Simulation summary

| formula | symmetry | case | method | remark | substitutional energy [eV] |
|---|---|---|---|---|---|
| Ca-Ni-Cu compound CaNi₂Cu₄ | #139 | gold dopant on a nickel site, substitution level 1/8 | SevenNet-0 (machine-learned potential) | - | -0.3 |
| kawazulite (Bi₂Te₂Se) | - | bromine dopant on a tellurium site, substitution level 1/14 | LDA | - | -0.5 |
| Ni5SiAs | P4/mmm | Ga substituting for As, 1 in 4 | PET-MAD-S 1.6 (machine-learned potential) | - | 0.5 |
| wolframite indium tantalate | - | cobalt dopant on a tantalum site, substitution level 1/4 | r2SCAN | - | 9.5 |
| niobium monosulfide | #156 | hafnium dopant on a niobium site, substitution level 1/18 | r2SCAN+SOC | doubtful: it includes the strain energy of another functional's geometry | -1.1 |
| ordered BeSn₀.₅Ge₀.₅As₂ | #82 | gallium dopant on a germanium site, substitution level 1/4 | HSE06 | doubtful: it includes the strain energy of another functional's geometry | 0.1 |
| iron trialuminide | #136 | osmium dopant on an iron site, substitution level 1/8 | MS2 | - | -0.3 |
| Ti4Ga5Sn | P4/m | Hg substituting for Ga (next to 5 Ga, 1 Sn and 6 Ti), 1 in 15 | PBEsol | - | 0.8 |
| Pd-Al compound PdAl₂ | #225 | platinum dopant on an aluminum site, substitution level 1/32 | PBEsol | doubtful | 0.6 |
| α-bismuth telluride | - | arsenic dopant on a tellurium site (3-fold site), substitution level 1/21 | r2SCAN+D3(BJ) | - | 1.2 |
| La-Cu-Ga compound LaCu₄Ga | #216 | zinc dopant on a copper site, substitution level 1/16 | AM05 | doubtful: it includes the strain energy of another functional's geometry | 0.2 |
| beta-iron disilicide | - | chromium dopant on an iron site (site 2 of 2), substitution level 1/8 | PBEsol | - | 1.5 |
| Mn-Fe-Co compound Mn₂FeCo | #25 | rhenium dopant on a manganese site (next to 2 Co, 4 Fe and 6 Mn), substitution level 1/16 | HSE06 | doubtful: it includes the strain energy of another functional's geometry | -2.0 |
| PtIn5 | Fmmm | Zn substituting for In (site 2 of 3), 1 in 20 | BLYP | doubtful: it includes the strain energy of another functional's geometry | 0.0 |
| chalcopyrite-type silver iron sulfide | - | copper dopant on a silver site, substitution level 1/16 | r2SCAN+rVV10 | - | -0.3 |
| ordered Hf₀.₅Ti₂.₅N₂O₃ | #8 | silicon dopant on a nitrogen site (site 1 of 4), substitution level 1/12 | r2SCAN+D3(BJ)-ATM | - | 6.1 |
| scandium aluminate perovskite | - | barium dopant on a scandium site, substitution level 1/8 | PBEsol | doubtful: two programs disagree under PBEsol | 6.2 |
| Mg₃Ni₅O₈ (magnesium nickel oxide) | #166 | chromium dopant on a nickel site (site 1 of 3), substitution level 1/10 | r2SCAN+rVV10 | not the ground state; doubtful: it includes the strain energy of another functional's geometry | -1.3 |
| Co-Pt-Pd-Cu compound CoPtPdCu | #99 | gallium dopant on a copper site, substitution level 1/8 | PET-OMat-S (machine-learned potential) | - | -1.2 |
| Nb-Mo-Fe compound NbMo₃Fe₈ | #156 | manganese dopant on an iron site (site 4 of 4), substitution level 1/24 | PBEsol | doubtful | -0.1 |
| GaB₂P₂Sb | #156 | germanium dopant on a phosphorus site (next to 3 B and 1 Ga), substitution level 1/8 | r2SCAN | - | 0.4 |
| ordered Mg₀.₄Cd₀.₄Hg₀.₂Te | #8 | phosphorus dopant on a tellurium site (next to 2 Hg and 2 Mg), substitution level 1/15 | mBEEF | doubtful: it includes the strain energy of another functional's geometry | 1.9 |
| NbMo₂ReS₈ (niobium molybdenum rhenium sulfide) | #25 | selenium dopant on a sulfur site (next to 1 Mo and 2 Re), substitution level 1/16 | r2SCAN+D3(BJ) | doubtful: the cells may differ in a second way, such as a distortion that only some of them made, so their differences needn't come from the stated change | 0.3 |
| V | Im-3m | As substituting for V, 1 in 32 | SevenNet-0 (machine-learned potential) | - | -1.8 |
| AlB2-type titanium diboride | - | germanium dopant on a titanium site, substitution level 1/8 | PBEsol | - | 7.2 |
| Zr₂PdNiCu₂Ga₂ | #115 | zinc dopant on a gallium site, substitution level 1/8 | BEEF-vdW | doubtful: it includes the strain energy of another functional's geometry | 0.5 |
| CaTi2O4 | Cmcm | Fe substituting for Ti, 1 in 12 | LDA | doubtful: it includes the strain energy of another functional's geometry | 4.0 |
| wakefieldite (yttrium orthovanadate) | - | chromium dopant on a vanadium site, substitution level 1/8 | HSE06 | doubtful: it includes the strain energy of another functional's geometry | 3.5 |
| Mg-Rh-Al compound Mg₂RhAl₃ | #166 | ruthenium dopant on a rhodium site, substitution level 1/4 | r2SCAN | - | 0.6 |
| Ba-Ti-Pt compound BaTiPt | #129 | nickel dopant on a platinum site, substitution level 1/8 | PBEsol | doubtful: it relaxed to a cell whose proportions differ from the given one's by over 8% | 1.7 |
| Y2Zr2O7 | C2/m | N substituting for O (4-fold site), 1 in 21 | LDA | doubtful: it includes the strain energy of another functional's geometry | 5.7 |
| Y₄ZnSe₃ (yttrium zinc selenide) | #139 | chlorine dopant on a selenium site (site 1 of 2), substitution level 1/12 | r2SCAN+D3(BJ) | - | 0.7 |